Simulation summary

solid Ir(C5Me5)(C6H6), molecular crystal, space group P-1, 4 formula units per primitive cell | rev-vdW-DF2 | average Ir–C bond length: 2.199 Å | intermolecular d_min(C···H): 2.68 Å | closest intermolecular H···H contact: 2.11 Å | closest intermolecular C···C contact: 3.43 Å | intermolecular d_min(Ir···C): 4.37 Å